First-principles data

formula & system & functional & remark & result \\
\hline
F/α-cristobalite SiO2(101) at a coverage of 4.9 nm⁻² & etch step (*O)SiF3 + COF2(g) → *OCOF + SiF4(g) (COF2 breaking the last Si-O back bond; once the site has reacted with 2 HF), lateral cell size: 1.63 nm² & r2SCAN+rVV10 & not checked against measurements; a better way to the gas may need less & energy required to desorb the volatile reaction product 0.33 eV \\
Cl-passivated Si(110) & reaction GeH4(g) + Cl* → GeH3* + HCl(g) (exchange with a surface group; the two bonds swap partners) at a surface Si atom, 1.25 nm² simulation cell & HSE06-D3(BJ)//r2SCAN+rVV10 & not checked against measurements; includes a rearrangement after desorption; includes the strain of a crowded layer & energy needed to release the adsorbed product into the gas phase -2.25 eV \\